First-principles data

InN, substitutional arsenic on the nitrogen site, Δμ_As = -0.78 eV, Δμ_N = -0.2 eV, relative to the elemental phases by r2SCAN with HSE06 band edges (remark: an unsure finite-size correction; the defect may not keep this charge in a larger cell; not checked against measurements) → ΔEf(q = +3) with the Fermi energy at the VBM 1.81 eV
C/Ru(10-11) adlayer system with atomic C, in-plane cell area 0.93 nm² by rev-vdW-DF2 (remark: lies above a mixture of thinner and denser layers in rev-vdW-DF2) → work function for an areal density of 9.7 adsorbates per nm² 5.83 eV, mean atoms-in-molecules (Bader) net charge per adsorbate at 9.7 per square nanometre -0.60 e
wurtzite Al0.75Sc0.25N containing 2.08 at.% yttrium relative to total cations, zero pressure, one Al35Sc12YN48 SQS, single-domain state by r2SCAN+rVV10 (remark: not checked against measurements) → piezoelectric constant e33 2.23 C/m², piezoelectric constant e31 -0.71 C/m², piezoelectric constant e15 -0.30 C/m², effective piezoelectric stress coefficient e31,f of a clamped film -1.89 C/m²
zinc-blende GeSi in F-43m, Al on Ge's site, ordered model, charge -1, no free-carrier scattering, 1e20 defects/cm³ by r2SCAN + T-matrix and Boltzmann transport (remark: this method missed its lab check on dopants that give free carriers; the real, disordered material conducts heat much less well) → lattice thermal conductivity at 300 K with defect scattering from the mass difference only 92.6 W/m-K, lattice thermal conductivity at 300 K with defect scattering from force-constant changes only 100 W/m-K